Relaxed structures from a DFT study of Rh(Me-amd)(CO)2 adsorbed on Rh(111) precovered with 10.2 H per nm²

They can include metastable forms and reference structures, such as a clean host or a free molecule. Learned potentials proposed many of the starting structures, and made any amorphous part.

A slab (C6H25N2O2Rh101), relaxed in rev-vdW-DF2 with the first 50 atoms held:
136
Lattice="13.4753 0 0 -6.7377 11.67 0 0 0 25" pbc="T T F"
Rh 0 1.556 6
Rh 2.695 1.556 6
Rh 5.39 1.556 6
Rh 8.085 1.556 6
Rh 10.78 1.556 6
Rh -1.347 3.89 6
Rh 1.348 3.89 6
Rh 4.043 3.89 6
Rh 6.738 3.89 6
Rh 9.433 3.89 6
Rh -2.695 6.224 6
Rh 0 6.224 6
Rh 2.695 6.224 6
Rh 5.39 6.224 6
Rh 8.085 6.224 6
Rh -4.043 8.558 6
Rh -1.347 8.558 6
Rh 1.348 8.558 6
Rh 4.043 8.558 6
Rh 6.738 8.558 6
Rh -5.39 10.892 6
Rh -2.695 10.892 6
Rh 0 10.892 6
Rh 2.695 10.892 6
Rh 5.39 10.892 6
Rh 1.348 0.778 8.2
Rh 4.043 0.778 8.2
Rh 6.738 0.778 8.2
Rh 9.433 0.778 8.2
Rh 12.128 0.778 8.2
Rh 0 3.112 8.2
Rh 2.695 3.112 8.2
Rh 5.39 3.112 8.2
Rh 8.085 3.112 8.2
Rh 10.78 3.112 8.2
Rh -1.347 5.446 8.2
Rh 1.348 5.446 8.2
Rh 4.043 5.446 8.2
Rh 6.738 5.446 8.2
Rh 9.433 5.446 8.2
Rh -2.695 7.78 8.2
Rh 0 7.78 8.2
Rh 2.695 7.78 8.2
Rh 5.39 7.78 8.2
Rh 8.085 7.78 8.2
Rh -4.043 10.114 8.2
Rh -1.347 10.114 8.2
Rh 1.348 10.114 8.2
Rh 4.043 10.114 8.2
Rh 6.738 10.114 8.2
Rh 0 0.005 10.368
Rh 2.696 0.003 10.369
Rh 5.392 0.015 10.362
Rh 8.083 0.003 10.385
Rh -1.349 2.336 10.366
Rh 1.346 2.337 10.371
Rh 4.053 2.33 10.377
Rh 6.742 2.33 10.384
Rh 9.421 2.328 10.375
Rh -2.694 4.671 10.368
Rh -0.003 4.671 10.362
Rh 2.694 4.668 10.361
Rh 5.39 4.668 10.359
Rh 8.085 4.668 10.359
Rh -4.044 7.004 10.371
Rh -1.35 7.004 10.365
Rh 1.348 7.008 10.36
Rh 4.042 7.005 10.366
Rh 6.737 7.005 10.374
Rh -5.391 9.338 10.375
Rh -2.695 9.342 10.366
Rh 0.001 9.343 10.359
Rh 5.39 9.34 10.361
Rh 2.697 9.356 10.386
Rh 4.035 11.668 10.376
Rh 10.766 1.559 12.54
Rh 6.725 3.87 12.523
Rh -2.67 10.916 12.55
Rh -0.018 10.87 12.504
Rh -0.004 1.567 12.611
Rh 2.7 1.556 12.565
Rh 8.088 1.563 12.633
Rh -1.341 3.908 12.607
Rh 1.339 3.932 12.574
Rh 4.042 3.892 12.555
Rh 9.407 3.88 12.551
Rh -2.696 6.236 12.605
Rh 0.022 6.223 12.574
Rh 2.657 6.216 12.574
Rh 5.372 6.215 12.611
Rh 8.077 6.213 12.6
Rh -4.036 8.572 12.595
Rh -1.343 8.593 12.565
Rh 1.335 8.589 12.556
Rh 4.025 8.589 12.552
Rh 6.717 8.57 12.596
Rh -5.387 10.909 12.605
Rh 5.356 10.891 12.552
Rh 5.351 1.577 12.702
Rh 2.665 10.917 12.678
H 12.104 0.771 13.549
H 2.687 3.134 13.532
H 10.746 3.103 13.541
H 2.657 7.782 13.524
H 1.351 0.782 13.579
H -0.003 3.135 13.579
H 4.017 5.444 13.566
H 6.718 5.444 13.559
H 9.418 5.441 13.562
H -1.334 5.455 13.574
H -2.689 7.809 13.566
H 0.005 7.814 13.55
H 5.382 7.791 13.558
H 8.074 7.787 13.555
H -4.041 10.135 13.555
H 6.711 10.117 13.559
C 5.12 1.625 14.634
N 2.755 11.185 14.723
N 8.229 1.491 14.753
Rh 6.512 0.172 14.879
H 7.179 3.3 14.937
H 3.417 9.217 14.978
C 9.132 0.631 15.346
C 8.001 2.775 15.443
H 8.895 3.42 15.389
O 4.572 2.161 15.536
C 3.5 10.184 15.489
H 4.573 10.437 15.548
C -1.412 10.564 15.503
O -2.124 9.817 16.025
H 7.712 2.628 16.496
H 3.087 10.067 16.503
H 10.166 2.039 16.572
C 9.74 1.029 16.667
H 10.544 0.354 16.966
H 8.991 1.062 17.471

A slab (C6H25N2O2Rh101), relaxed in rev-vdW-DF2 with the first 50 atoms held:
136
Lattice="13.4753 0 0 -6.7377 11.67 0 0 0 25" pbc="T T F"
Rh 0 1.556 6
Rh 2.695 1.556 6
Rh 5.39 1.556 6
Rh 8.085 1.556 6
Rh 10.78 1.556 6
Rh -1.347 3.89 6
Rh 1.348 3.89 6
Rh 4.043 3.89 6
Rh 6.738 3.89 6
Rh 9.433 3.89 6
Rh -2.695 6.224 6
Rh 0 6.224 6
Rh 2.695 6.224 6
Rh 5.39 6.224 6
Rh 8.085 6.224 6
Rh -4.043 8.558 6
Rh -1.347 8.558 6
Rh 1.348 8.558 6
Rh 4.043 8.558 6
Rh 6.738 8.558 6
Rh -5.39 10.892 6
Rh -2.695 10.892 6
Rh 0 10.892 6
Rh 2.695 10.892 6
Rh 5.39 10.892 6
Rh 1.348 0.778 8.2
Rh 4.043 0.778 8.2
Rh 6.738 0.778 8.2
Rh 9.433 0.778 8.2
Rh 12.128 0.778 8.2
Rh 0 3.112 8.2
Rh 2.695 3.112 8.2
Rh 5.39 3.112 8.2
Rh 8.085 3.112 8.2
Rh 10.78 3.112 8.2
Rh -1.347 5.446 8.2
Rh 1.348 5.446 8.2
Rh 4.043 5.446 8.2
Rh 6.738 5.446 8.2
Rh 9.433 5.446 8.2
Rh -2.695 7.78 8.2
Rh 0 7.78 8.2
Rh 2.695 7.78 8.2
Rh 5.39 7.78 8.2
Rh 8.085 7.78 8.2
Rh -4.043 10.114 8.2
Rh -1.347 10.114 8.2
Rh 1.348 10.114 8.2
Rh 4.043 10.114 8.2
Rh 6.738 10.114 8.2
Rh 5.391 0.005 10.362
Rh 8.087 0.018 10.393
Rh 10.78 0.002 10.366
Rh 13.472 -0.001 10.373
Rh 1.341 2.337 10.36
Rh 4.049 2.331 10.362
Rh 6.727 2.319 10.384
Rh 9.418 2.327 10.375
Rh 12.12 2.336 10.372
Rh -2.693 4.676 10.356
Rh -0.005 4.669 10.371
Rh 2.694 4.668 10.364
Rh 5.398 4.671 10.362
Rh 8.083 4.665 10.356
Rh -4.041 6.999 10.366
Rh -1.345 6.997 10.365
Rh 1.348 7.001 10.373
Rh 4.041 7.005 10.37
Rh 6.739 6.999 10.368
Rh -2.698 9.329 10.36
Rh 0.002 9.335 10.361
Rh 2.696 9.338 10.373
Rh 5.391 9.335 10.378
Rh 8.082 9.332 10.373
Rh -4.047 11.668 10.353
Rh 2.704 1.58 12.522
Rh 4.035 3.859 12.529
Rh -2.68 10.9 12.514
Rh -0.034 10.897 12.527
Rh 0.004 1.569 12.601
Rh 10.746 1.552 12.566
Rh -1.366 3.9 12.612
Rh 1.363 3.876 12.571
Rh 6.711 3.883 12.565
Rh 9.434 3.889 12.572
Rh -2.696 6.232 12.557
Rh -0.008 6.227 12.614
Rh 2.688 6.208 12.609
Rh 5.387 6.205 12.559
Rh 8.084 6.217 12.622
Rh 6.736 8.543 12.604
Rh -4.037 8.554 12.61
Rh -1.353 8.591 12.571
Rh 1.33 8.568 12.604
Rh 4.034 8.554 12.606
Rh -5.38 10.902 12.604
Rh 2.685 10.919 12.571
Rh 5.376 10.899 12.601
Rh 5.333 1.524 12.656
Rh 8.079 1.534 12.785
H 4.055 5.422 13.537
H 1.325 10.135 13.543
H 1.356 0.793 13.55
H 12.117 0.776 13.561
H 0.016 3.114 13.572
H 10.779 3.107 13.584
H -1.376 5.445 13.582
H 1.356 5.427 13.578
H -2.695 7.796 13.566
H -0.016 7.814 13.577
H 2.681 7.778 13.574
H 5.387 7.758 13.567
H 8.083 7.768 13.607
H -4.026 10.133 13.556
H 4.037 10.121 13.57
H 6.738 10.126 13.562
C 8.134 4.695 13.895
C 8.349 1.393 14.715
N 5.254 1.404 14.822
Rh 6.823 2.703 14.903
H -0.594 11.175 14.996
O 8.04 4.444 15.109
H -2.347 11.186 15.314
C 5.329 0.079 15.461
H 2.655 1.06 15.521
C 4.396 2.313 15.491
O 8.951 0.859 15.579
N 5.032 3.436 15.651
H 2.344 2.784 15.85
C 3.05 1.956 16.016
H 3.449 4.779 16.037
H 5.086 5.491 15.971
C 4.507 4.619 16.299
H 5.536 0.181 16.541
H 3.104 1.771 17.103
H 4.597 4.528 17.394

A slab (C6H25N2O2Rh101), relaxed in rev-vdW-DF2 with the first 50 atoms held:
136
Lattice="13.4753 0 0 -6.7377 11.67 0 0 0 25" pbc="T T F"
Rh 0 1.556 6
Rh 2.695 1.556 6
Rh 5.39 1.556 6
Rh 8.085 1.556 6
Rh 10.78 1.556 6
Rh -1.347 3.89 6
Rh 1.348 3.89 6
Rh 4.043 3.89 6
Rh 6.738 3.89 6
Rh 9.433 3.89 6
Rh -2.695 6.224 6
Rh 0 6.224 6
Rh 2.695 6.224 6
Rh 5.39 6.224 6
Rh 8.085 6.224 6
Rh -4.043 8.558 6
Rh -1.347 8.558 6
Rh 1.348 8.558 6
Rh 4.043 8.558 6
Rh 6.738 8.558 6
Rh -5.39 10.892 6
Rh -2.695 10.892 6
Rh 0 10.892 6
Rh 2.695 10.892 6
Rh 5.39 10.892 6
Rh 1.348 0.778 8.2
Rh 4.043 0.778 8.2
Rh 6.738 0.778 8.2
Rh 9.433 0.778 8.2
Rh 12.128 0.778 8.2
Rh 0 3.112 8.2
Rh 2.695 3.112 8.2
Rh 5.39 3.112 8.2
Rh 8.085 3.112 8.2
Rh 10.78 3.112 8.2
Rh -1.347 5.446 8.2
Rh 1.348 5.446 8.2
Rh 4.043 5.446 8.2
Rh 6.738 5.446 8.2
Rh 9.433 5.446 8.2
Rh -2.695 7.78 8.2
Rh 0 7.78 8.2
Rh 2.695 7.78 8.2
Rh 5.39 7.78 8.2
Rh 8.085 7.78 8.2
Rh -4.043 10.114 8.2
Rh -1.347 10.114 8.2
Rh 1.348 10.114 8.2
Rh 4.043 10.114 8.2
Rh 6.738 10.114 8.2
Rh 5.391 0.005 10.377
Rh 8.086 0.019 10.395
Rh 10.778 0.001 10.366
Rh 1.342 2.335 10.361
Rh 4.049 2.329 10.364
Rh 6.727 2.319 10.39
Rh 9.416 2.325 10.374
Rh 12.12 2.335 10.371
Rh -2.693 4.675 10.354
Rh -0.004 4.665 10.367
Rh 2.695 4.667 10.364
Rh 5.4 4.669 10.363
Rh 8.082 4.665 10.356
Rh -4.041 7 10.365
Rh -1.346 6.999 10.356
Rh 1.35 7 10.363
Rh 4.042 7.005 10.369
Rh 6.738 7 10.367
Rh -2.698 9.332 10.366
Rh 0.001 9.34 10.36
Rh 2.698 9.34 10.371
Rh 5.391 9.335 10.379
Rh 8.083 9.332 10.373
Rh -4.046 11.666 10.353
Rh 6.734 11.668 10.375
Rh 2.706 1.58 12.522
Rh 4.034 3.863 12.528
Rh -2.706 10.917 12.545
Rh 0.003 1.571 12.601
Rh 10.748 1.554 12.567
Rh -1.359 3.901 12.613
Rh 1.361 3.877 12.572
Rh 6.715 3.89 12.571
Rh 9.44 3.889 12.564
Rh -2.683 6.237 12.553
Rh 2.676 6.214 12.607
Rh 5.385 6.205 12.556
Rh 8.087 6.221 12.617
Rh -0.004 6.254 12.576
Rh -4.045 8.549 12.614
Rh -1.323 8.539 12.567
Rh 1.315 8.543 12.574
Rh 6.734 8.541 12.606
Rh 4.03 8.555 12.61
Rh -5.385 10.899 12.6
Rh -0.005 10.898 12.55
Rh 2.685 10.914 12.571
Rh 5.373 10.9 12.6
Rh 5.334 1.543 12.679
Rh 8.08 1.538 12.793
H 1.351 0.791 13.547
H 4.046 5.421 13.531
H -1.356 10.094 13.495
H 1.329 10.118 13.543
H 12.118 0.776 13.561
H 0.02 3.115 13.576
H 10.783 3.115 13.582
H 1.352 5.44 13.57
H -1.366 5.46 13.569
H -2.682 7.774 13.565
H 2.662 7.772 13.573
H 5.381 7.757 13.568
H 8.083 7.766 13.614
H -4.044 10.138 13.566
H 4.039 10.122 13.573
H 6.732 10.127 13.562
C 8.169 4.71 13.894
C 8.351 1.395 14.72
N 5.249 1.504 14.846
Rh 6.858 2.75 14.917
O 8.098 4.473 15.112
H -0.61 11.297 15.209
H -2.375 11.328 15.449
H 2.625 1.279 15.461
C 4.409 2.465 15.478
C 5.295 0.231 15.589
O 8.941 0.853 15.588
H 2.359 3.016 15.745
N 5.102 3.546 15.67
H 5.147 5.62 15.824
C 3.03 2.171 15.957
H 3.548 4.893 16.167
C 4.635 4.766 16.289
H 5.454 0.423 16.665
H 3.034 2.004 17.048
H 4.881 4.758 17.363

A slab (C6H25N2O2Rh101), relaxed in rev-vdW-DF2 with the first 50 atoms held:
136
Lattice="13.4753 0 0 -6.7377 11.67 0 0 0 25" pbc="T T F"
Rh 0 1.556 6
Rh 2.695 1.556 6
Rh 5.39 1.556 6
Rh 8.085 1.556 6
Rh 10.78 1.556 6
Rh -1.347 3.89 6
Rh 1.348 3.89 6
Rh 4.043 3.89 6
Rh 6.738 3.89 6
Rh 9.433 3.89 6
Rh -2.695 6.224 6
Rh 0 6.224 6
Rh 2.695 6.224 6
Rh 5.39 6.224 6
Rh 8.085 6.224 6
Rh -4.043 8.558 6
Rh -1.347 8.558 6
Rh 1.348 8.558 6
Rh 4.043 8.558 6
Rh 6.738 8.558 6
Rh -5.39 10.892 6
Rh -2.695 10.892 6
Rh 0 10.892 6
Rh 2.695 10.892 6
Rh 5.39 10.892 6
Rh 1.348 0.778 8.2
Rh 4.043 0.778 8.2
Rh 6.738 0.778 8.2
Rh 9.433 0.778 8.2
Rh 12.128 0.778 8.2
Rh 0 3.112 8.2
Rh 2.695 3.112 8.2
Rh 5.39 3.112 8.2
Rh 8.085 3.112 8.2
Rh 10.78 3.112 8.2
Rh -1.347 5.446 8.2
Rh 1.348 5.446 8.2
Rh 4.043 5.446 8.2
Rh 6.738 5.446 8.2
Rh 9.433 5.446 8.2
Rh -2.695 7.78 8.2
Rh 0 7.78 8.2
Rh 2.695 7.78 8.2
Rh 5.39 7.78 8.2
Rh 8.085 7.78 8.2
Rh -4.043 10.114 8.2
Rh -1.347 10.114 8.2
Rh 1.348 10.114 8.2
Rh 4.043 10.114 8.2
Rh 6.738 10.114 8.2
Rh 5.385 0.012 10.345
Rh 0.001 9.337 10.347
Rh 2.69 0.004 10.365
Rh 8.089 0.003 10.364
Rh 13.469 0.001 10.369
Rh 1.349 2.339 10.362
Rh 4.063 2.324 10.397
Rh 6.738 2.332 10.39
Rh 9.424 2.33 10.365
Rh 12.122 2.332 10.359
Rh -2.695 4.673 10.361
Rh 0 4.673 10.36
Rh 2.696 4.67 10.369
Rh 5.387 4.668 10.358
Rh 8.084 4.67 10.359
Rh -4.043 7.005 10.371
Rh -1.349 7 10.366
Rh 1.349 7.005 10.367
Rh 4.038 7.007 10.364
Rh 6.736 7.008 10.367
Rh -5.394 9.341 10.373
Rh -2.698 9.341 10.363
Rh 5.383 9.343 10.363
Rh 2.693 9.352 10.39
Rh 4.015 11.657 10.409
Rh -0.026 10.874 12.449
Rh 10.777 1.577 12.54
Rh 6.722 3.884 12.533
Rh 1.326 8.599 12.546
Rh -2.673 10.921 12.545
Rh -0.002 1.599 12.568
Rh 2.691 1.563 12.567
Rh 8.102 1.597 12.593
Rh -1.323 3.888 12.571
Rh 1.316 3.887 12.571
Rh 4.06 3.893 12.568
Rh 9.406 3.895 12.55
Rh -2.702 6.232 12.601
Rh -0.005 6.224 12.604
Rh 2.696 6.242 12.603
Rh 8.065 6.227 12.598
Rh 5.377 6.253 12.574
Rh -4.038 8.576 12.598
Rh -1.347 8.595 12.557
Rh 4.05 8.566 12.566
Rh 6.703 8.553 12.571
Rh -5.386 10.909 12.608
Rh 5.378 10.887 12.593
Rh 5.357 1.577 12.784
Rh 2.604 10.961 12.971
H 12.136 0.795 13.52
H 2.679 3.114 13.536
H 10.779 3.123 13.525
H -0.021 7.824 13.55
H 2.695 7.801 13.539
H 1.337 0.801 13.566
H -1.341 5.437 13.571
H 1.338 5.446 13.57
H 9.407 5.447 13.56
H 4.046 5.475 13.567
H 6.714 5.458 13.554
H -2.689 7.807 13.561
H 8.059 7.784 13.556
H -4.04 10.145 13.554
H 4.099 10.076 13.599
H 6.724 10.109 13.565
N 8.272 1.414 14.651
C 5.208 1.801 14.706
Rh 6.561 0.204 14.822
C 9.189 0.338 14.905
N 1.696 10.841 14.93
H 7.553 3.289 15.243
H 9.326 3.143 15.326
C -1.484 10.654 15.364
H 10.926 1.451 15.528
C 8.376 2.609 15.496
O 4.756 2.436 15.592
H 1.41 8.871 15.56
H 3.099 9.428 15.698
H 4.333 11.365 15.729
C 10.377 0.541 15.799
C 2.047 9.729 15.812
O -2.187 9.935 15.933
H 8.298 2.335 16.563
H 10.039 0.634 16.847
H 1.861 10.023 16.859

A slab (C6H25N2O2Rh101), relaxed in rev-vdW-DF2 with the first 50 atoms held:
136
Lattice="13.4753 0 0 -6.7377 11.67 0 0 0 25" pbc="T T F"
Rh 0 1.556 6
Rh 2.695 1.556 6
Rh 5.39 1.556 6
Rh 8.085 1.556 6
Rh 10.78 1.556 6
Rh -1.347 3.89 6
Rh 1.348 3.89 6
Rh 4.043 3.89 6
Rh 6.738 3.89 6
Rh 9.433 3.89 6
Rh -2.695 6.224 6
Rh 0 6.224 6
Rh 2.695 6.224 6
Rh 5.39 6.224 6
Rh 8.085 6.224 6
Rh -4.043 8.558 6
Rh -1.347 8.558 6
Rh 1.348 8.558 6
Rh 4.043 8.558 6
Rh 6.738 8.558 6
Rh -5.39 10.892 6
Rh -2.695 10.892 6
Rh 0 10.892 6
Rh 2.695 10.892 6
Rh 5.39 10.892 6
Rh 1.348 0.778 8.2
Rh 4.043 0.778 8.2
Rh 6.738 0.778 8.2
Rh 9.433 0.778 8.2
Rh 12.128 0.778 8.2
Rh 0 3.112 8.2
Rh 2.695 3.112 8.2
Rh 5.39 3.112 8.2
Rh 8.085 3.112 8.2
Rh 10.78 3.112 8.2
Rh -1.347 5.446 8.2
Rh 1.348 5.446 8.2
Rh 4.043 5.446 8.2
Rh 6.738 5.446 8.2
Rh 9.433 5.446 8.2
Rh -2.695 7.78 8.2
Rh 0 7.78 8.2
Rh 2.695 7.78 8.2
Rh 5.39 7.78 8.2
Rh 8.085 7.78 8.2
Rh -4.043 10.114 8.2
Rh -1.347 10.114 8.2
Rh 1.348 10.114 8.2
Rh 4.043 10.114 8.2
Rh 6.738 10.114 8.2
Rh 2.693 0.001 10.361
Rh 5.387 0 10.357
Rh 8.088 0 10.361
Rh 10.78 0 10.365
Rh 1.348 2.329 10.359
Rh 4.038 2.335 10.363
Rh 6.737 2.335 10.357
Rh 9.433 2.334 10.365
Rh 12.127 2.328 10.35
Rh 0.001 4.672 10.374
Rh 2.693 4.67 10.37
Rh 5.386 4.671 10.355
Rh 8.086 4.672 10.365
Rh 10.778 4.667 10.363
Rh -4.044 7.002 10.364
Rh -1.347 7 10.378
Rh 1.344 7.001 10.373
Rh 4.044 7.005 10.36
Rh 6.739 7.006 10.361
Rh -2.691 9.332 10.373
Rh 0.004 9.333 10.377
Rh 2.691 9.334 10.375
Rh 5.388 9.339 10.367
Rh 8.084 9.336 10.355
Rh 6.736 11.668 10.364
Rh 5.412 1.574 12.543
Rh -1.356 3.853 12.535
Rh 6.703 3.898 12.546
Rh -5.397 10.866 12.543
Rh -0.016 1.58 12.572
Rh 2.691 1.557 12.6
Rh 8.05 1.56 12.568
Rh 10.779 1.599 12.575
Rh 1.32 3.868 12.563
Rh 4.071 3.88 12.572
Rh 9.432 3.884 12.578
Rh -2.711 6.215 12.587
Rh 5.408 6.206 12.557
Rh 8.047 6.212 12.577
Rh 0.001 6.252 12.636
Rh 2.693 6.27 12.584
Rh 1.348 8.531 12.608
Rh -4.059 8.6 12.575
Rh -1.331 8.552 12.597
Rh 4.03 8.556 12.572
Rh 6.741 8.588 12.572
Rh -2.719 10.896 12.57
Rh -0.011 10.927 12.555
Rh 2.688 10.9 12.588
Rh 5.412 10.887 12.578
H 1.339 0.77 13.543
H 9.409 0.801 13.545
H 8.056 3.112 13.547
H -1.44 5.371 13.507
H 1.418 5.388 13.5
H 4.076 5.433 13.532
H -2.735 7.782 13.528
H 5.392 7.778 13.534
H -1.356 10.173 13.511
H 1.309 10.169 13.518
H 4.05 0.783 13.552
H 12.125 0.801 13.557
H 2.688 3.106 13.554
H 9.409 5.432 13.56
H 8.067 7.807 13.556
H 4.058 10.107 13.553
N -0.045 6.32 15.361
H -0.737 4.319 15.511
H 1.022 4.529 15.508
Rh 1.242 7.964 15.478
N -0.799 8.381 15.513
C -1.082 7.096 15.749
C 2.914 7.153 15.73
H -2.629 9.421 15.731
H -1.163 10.418 15.768
C 0.082 4.964 15.875
C 1.98 9.623 15.914
H -2.575 5.587 16.006
O 3.897 6.659 16.07
C -1.587 9.457 16.089
H -3.173 7.26 16.181
O 2.39 10.625 16.306
C -2.33 6.588 16.386
H 0.09 4.946 16.979
H -1.583 9.419 17.192
H -2.203 6.518 17.479
